Simulation summary

Task: estimate the ωB97M-V//ωB97X-D3(BJ) result for removal of a neutral CO fragment from Ru(CO)4(NH3)⁺ in vacuum to leave Ru(CO)3(NH3)⁺ (remark: not checked against measurements; far from the other functionals).
Answer: dissociation energy at 0 K 0.93 eV

Q: What does ωB97M-V//ωB97X-D3(BJ) give for the gas-phase dissociation MgEt(NH2)⁺ → MgEt + NH2⁺ (remark: not checked against measurements)?
A: The dissociation energy at 0 K is 6.63 eV.